[LAK on r2SCAN geometries] amorphous phase of In-Ga-Zn-O with 1:3:6 cation stoichiometry, O atom (bonded to 1 In, 1 Ga and 1 Zn; 3.24 Å from the defect) at interstitial H (charge -1; as H on metal; nearest metals Zn at 1.6 Å, Zn at 1.8 Å, Zn at 2.6 Å, Ga at 2.9 Å and Ga at 3.4 Å) (remark: such values missed their lab check; a learned potential made the glass; usually not the lowest form at this charge; includes a lasting rearrangement of the glass): nuclear quadrupole coupling constant C_Q of ¹⁷O = 3.80 MHz
[r2SCAN with semicore states] a-Ga-Zn-O (cation ratio Ga:Zn = 1:1), O atom (bonded to 1 Ga and 2 Zn at 1.84 to 1.88 Å), defect-free quenched configuration #3 (remark: such values missed their lab check; a learned potential made the glass): nuclear quadrupole coupling constant C_Q of ¹⁷O = 4.95 MHz
[r2SCAN with semicore states] amorphous In-Zn oxide (In:Zn = 5:1), O atom (bonded to 3 In and 1 Zn at 2.00 to 2.27 Å), defect-free, quenched sample 4 (remark: such values missed their lab check; a learned potential made the glass): nuclear quadrupole coupling constant C_Q of ¹⁷O = 3.38 MHz
[r²SCAN] amorphous In-Ga-Zn oxide (In:Ga:Zn = 1:4:1), O atom (bonded to 1 In and 2 Ga; 3.03 Å from the defect) at an O vacancy (charge +2; the missing O was bonded to 3 Ga; nearest metals Ga at 1.6 Å, Ga at 2.3 Å, Ga at 3.0 Å, Ga at 3.2 Å and Ga at 3.3 Å) (remark: such values missed their lab check; a learned potential made the glass; includes a lasting rearrangement of the glass): nuclear quadrupole coupling constant C_Q of ¹⁷O = 4.56 MHz, electric-field-gradient (EFG) asymmetry η = 0.82
[r²SCAN] amorphous phase of In-Ga-Zn-O with 2:1:3 cation stoichiometry, O atom (bonded to 1 In and 3 Zn; 2.81 Å from the defect) at an O vacancy holding two H (charge +2; as one H on metal and a hydroxyl; the missing O was bonded to 3 In and 1 Zn; nearest metals In at 2.0 Å, Zn at 2.3 Å, In at 2.4 Å, In at 2.8 Å and Zn at 2.8 Å) (remark: such values missed their lab check; a learned potential made the glass; the sign means little, as η is near 1): nuclear quadrupole coupling constant C_Q of ¹⁷O = 3.04 MHz, electric-field-gradient (EFG) asymmetry η = 0.92
[LAK on r2SCAN geometries] a-Ga-Zn-O (cation ratio Ga:Zn = 1:2), O atom (bonded to 1 Ga and 2 Zn at 1.81 to 1.98 Å), defect-free quenched configuration #3 (remark: such values missed their lab check; a learned potential made the glass; the sign means little, as η is near 1): nuclear quadrupole coupling constant C_Q of ¹⁷O = -4.40 MHz
[r²SCAN] amorphous In-Zn oxide (In:Zn = 1:3), O atom (bonded to 1 In and 3 Zn; 2.59 Å from the defect) at an O vacancy with one H 3.9 Å away (charge -1; as H on metal; the missing O was bonded to 1 In and 3 Zn; the metals nearest to the vacant site are Zn at 1.5 Å, Zn at 1.7 Å, Zn at 1.8 Å, Zn at 2.6 Å and Zn at 2.9 Å) (remark: such values missed their lab check; a learned potential made the glass; metals trap two of the electrons, and in HSE06 such forms are almost never as stable as charge +1): nuclear quadrupole coupling constant C_Q of ¹⁷O = -2.31 MHz, electric-field-gradient (EFG) asymmetry η = 0.89
[LAK on r2SCAN geometries] a-In-Ga-O (cation ratio In:Ga = 1:2), O atom (bonded to 1 In and 2 Ga; 3.58 Å from the defect) at interstitial H (charge -1; as a hydroxyl; nearest metals Ga at 2.5 Å, In at 2.6 Å, Ga at 2.8 Å, In at 2.9 Å and Ga at 2.9 Å) (remark: such values missed their lab check; a learned potential made the glass; metals trap two of the electrons, and in HSE06 such forms are almost never as stable as charge +1; includes a lasting rearrangement of the glass): nuclear quadrupole coupling constant C_Q of ¹⁷O = 5.01 MHz
[LAK on r2SCAN geometries] amorphous In2O3, O atom (bonded to 5 In; 2.58 Å from the defect) at an O vacancy holding two H (charge 0; as two H on metals; the missing O was bonded to 3 In; nearest metals In at 2.2 Å, In at 2.3 Å, In at 2.4 Å, In at 3.2 Å and In at 3.2 Å) (remark: such values missed their lab check; a learned potential made the glass): nuclear quadrupole coupling constant C_Q of ¹⁷O = 0.98 MHz
[LAK on r2SCAN geometries] amorphous phase of In-Ga-Zn-O with 3:1:1 cation stoichiometry, O atom (bonded to 2 In, 1 Ga and 1 Zn at 1.99 to 2.50 Å), defect-free quenched configuration #6 (remark: such values missed their lab check; a learned potential made the glass): nuclear quadrupole coupling constant C_Q of ¹⁷O = -2.08 MHz
[HSE06 on r2SCAN geometries] amorphous phase of In-Ga-Zn-O with 1:2:1 cation stoichiometry, O atom (bonded to 1 Ga and 2 Zn; 2.89 Å from the defect) at an O vacancy (charge 0; the missing O was bonded to 1 In and 2 Ga; nearest metals Ga at 1.5 Å, Ga at 1.8 Å, In at 2.9 Å, In at 2.9 Å and Zn at 3.2 Å) (remark: such values missed their lab check; a learned potential made the glass): nuclear quadrupole coupling constant C_Q of ¹⁷O = 5.21 MHz
[HSE06 on r2SCAN geometries] amorphous phase of In-Ga-Zn-O with 5:1:3 cation stoichiometry, O atom (bonded to 2 In and 2 Zn; 2.39 Å from the defect) at interstitial H (charge -1; as a hydroxyl; nearest metals In at 2.5 Å, In at 2.5 Å, Zn at 2.5 Å, In at 2.6 Å and In at 2.7 Å) (remark: such values missed their lab check; a learned potential made the glass; it may ionize in a larger cell; metals trap two of the electrons, and in HSE06 such forms are almost never as stable as charge +1; includes a lasting rearrangement of the glass): nuclear quadrupole coupling constant C_Q of ¹⁷O = -2.76 MHz
[LAK on r2SCAN geometries] a-In-Ga-O (cation ratio In:Ga = 1:5), O atom (bonded to 3 Ga; 2.54 Å from the defect) at an O vacancy holding two H (charge +2; as one H on metal and a hydroxyl; the missing O was bonded to 3 Ga; nearest metals Ga at 1.9 Å, Ga at 2.2 Å, Ga at 2.3 Å, In at 3.5 Å and Ga at 3.7 Å) (remark: such values missed their lab check; a learned potential made the glass): nuclear quadrupole coupling constant C_Q of ¹⁷O = 5.65 MHz
[HSE06 on r2SCAN geometries] a-Ga-Zn-O (cation ratio Ga:Zn = 1:5), O atom (bonded to 1 Ga and 3 Zn; 3.25 Å from the defect) at an O vacancy holding one H (charge +1; as H on metal; the missing O was bonded to 4 Zn; nearest metals Zn at 1.8 Å, Zn at 1.9 Å, Zn at 2.6 Å, Zn at 2.7 Å and Zn at 3.1 Å) (remark: such values missed their lab check; a learned potential made the glass; the sign means little, as η is near 1): nuclear quadrupole coupling constant C_Q of ¹⁷O = 2.97 MHz
[HSE06 on r2SCAN geometries] amorphous phase of In-Ga-Zn-O with 5:1:6 cation stoichiometry, O atom (bonded to 3 In; 3.02 Å from the defect) at an O vacancy (charge +2; the missing O was bonded to 1 In and 2 Zn; nearest metals In at 2.2 Å, Zn at 2.7 Å, Zn at 2.8 Å, Zn at 2.8 Å and Zn at 3.0 Å) (remark: such values missed their lab check; a learned potential made the glass; includes a lasting rearrangement of the glass): nuclear quadrupole coupling constant C_Q of ¹⁷O = 5.67 MHz
[HSE06 on r2SCAN geometries] amorphous InGaZnO4 of low density (5.24 g/cm³), O atom (bonded to 1 In, 1 Ga and 1 Zn; 3.22 Å from the defect) at an O vacancy with one H 2.6 Å away (charge -1; as H on metal; the missing O was bonded to 2 In and 2 Zn; the metals nearest to the vacant site are In at 1.6 Å, In at 2.0 Å, Zn at 2.2 Å, Zn at 2.3 Å and Ga at 3.4 Å) (remark: such values missed their lab check; a learned potential made the glass; metals trap two of the electrons, and in HSE06 such forms are almost never as stable as charge +1): nuclear quadrupole coupling constant C_Q of ¹⁷O = 5.09 MHz
[r²SCAN] a-In-Ga-O (cation ratio In:Ga = 1:1), O atom (bonded to 2 In and 2 Ga; 3.17 Å from the defect) at an O vacancy (charge 0; the missing O was bonded to 1 In and 2 Ga; nearest metals Ga at 1.4 Å, In at 1.9 Å, Ga at 2.2 Å, In at 3.6 Å and Ga at 3.7 Å) (remark: such values missed their lab check; a learned potential made the glass): nuclear quadrupole coupling constant C_Q of ¹⁷O = -2.39 MHz, electric-field-gradient (EFG) asymmetry η = 0.89
[LAK on r2SCAN geometries] amorphous Ga2O3, O atom (bonded to 3 Ga; 2.59 Å from the defect) at interstitial H (charge -1; as a hydroxyl; nearest metals Ga at 2.4 Å, Ga at 2.6 Å, Ga at 2.8 Å, Ga at 2.8 Å and Ga at 2.9 Å) (remark: such values missed their lab check; a learned potential made the glass; metals trap two of the electrons): nuclear quadrupole coupling constant C_Q of ¹⁷O = 5.31 MHz
[LAK on r2SCAN geometries] amorphous phase of In-Ga-Zn-O with 4:1:1 cation stoichiometry, O atom (bonded to 3 In at 2.04 to 2.23 Å), defect-free quenched configuration #6 (remark: such values missed their lab check; a learned potential made the glass): nuclear quadrupole coupling constant C_Q of ¹⁷O = 4.88 MHz
[r²SCAN] amorphous phase of In-Ga-Zn-O with 2:3:1 cation stoichiometry, O atom (bonded to 3 Ga; 3.05 Å from the defect) at an O vacancy with one H 2.9 Å away (charge -1; as H on metal; the missing O was bonded to 1 In and 2 Ga; the metals nearest to the vacant site are Ga at 1.4 Å, Ga at 1.6 Å, In at 2.2 Å, Ga at 2.8 Å and Ga at 3.5 Å) (remark: such values missed their lab check; a learned potential made the glass; metals trap two of the electrons, and in HSE06 such forms are almost never as stable as charge +1): nuclear quadrupole coupling constant C_Q of ¹⁷O = 4.51 MHz, electric-field-gradient (EFG) asymmetry η = 0.82
[r²SCAN] a-Ga-Zn-O (cation ratio Ga:Zn = 2:1), O atom (bonded to 2 Ga and 1 Zn; 2.62 Å from the defect) at interstitial H (charge -1; as a hydroxyl; nearest metals Ga at 2.4 Å, Zn at 2.7 Å, Ga at 2.8 Å, Ga at 3.0 Å and Ga at 3.0 Å) (remark: such values missed their lab check; a learned potential made the glass; metals trap two of the electrons): nuclear quadrupole coupling constant C_Q of ¹⁷O = 5.44 MHz, electric-field-gradient (EFG) asymmetry η = 0.11
[LAK on r2SCAN geometries] a-In-Zn-O (cation ratio In:Zn = 2:1), O atom (bonded to 3 In and 1 Zn at 1.93 to 2.39 Å), defect-free quenched configuration #5 (remark: such values missed their lab check; a learned potential made the glass): nuclear quadrupole coupling constant C_Q of ¹⁷O = 2.42 MHz
[r²SCAN] amorphous phase of In-Ga-Zn-O with 3:2:1 cation stoichiometry, O atom (bonded to 4 In; 2.83 Å from the defect) at an O vacancy holding one H (charge +1; as H on metal; the missing O was bonded to 3 In; nearest metals In at 2.0 Å, In at 2.5 Å, In at 3.2 Å, In at 3.3 Å and Ga at 3.5 Å) (remark: such values missed their lab check; a learned potential made the glass): nuclear quadrupole coupling constant C_Q of ¹⁷O = -2.76 MHz, electric-field-gradient (EFG) asymmetry η = 0.16
[r²SCAN] amorphous phase of In-Ga-Zn-O with 2:1:2 cation stoichiometry, O atom (bonded to 3 In; 3.72 Å from the defect) at an O vacancy (charge +2; the missing O was bonded to 2 In and 1 Zn; nearest metals In at 1.7 Å, In at 2.4 Å, Zn at 2.8 Å, Ga at 3.1 Å and Zn at 3.5 Å) (remark: such values missed their lab check; a learned potential made the glass): nuclear quadrupole coupling constant C_Q of ¹⁷O = 2.86 MHz, electric-field-gradient (EFG) asymmetry η = 0.62